First-principles data

Compound, Space group, System, Method, Remark, Result
Zr4ZnIn, C2/m, "(100) surface, 14.6 Å film", HISS, -, calculated VBM–CBM gap 0.00 eV
SnCl2, C2/m, -, DFT-HSE06, -, CBM effective mass 0.44 mₑ
RuPtNi3Al5, "P4mm, No. 99", "(110) surface plane, thickness t = 8.4 Å", DFT-HSE06, -, calculated VBM–CBM gap 0.00 eV
OsBiSe, "P21/c, No. 14", "(010) surface plane, thickness t = 16.0 Å", WC, -, E_vac − E_CBM 4.39 eV
LaYAuZn, P4mm, "neutral Au-on-Y antisite, 32-atom cell, from the pure elements", DFT-HSE06, doubtful: it includes the strain energy of another functional's geometry, E_f 0.81 eV
CaAl2Te4, "I422, No. 97", "(100) surface plane, thickness t = 8.0 Å", DFT-HSE06, -, specific surface energy 0.10 J/m²
BaSrCuAsO, Pm, -, DFT-HSE06, -, ΔHf -1.51 eV/atom
Pt3AuZn4, P4/mmm, "(110) surface, 4.0 Å film", WC, -, N(E) within ~0.2 eV of EF 0.389 states/eV per atom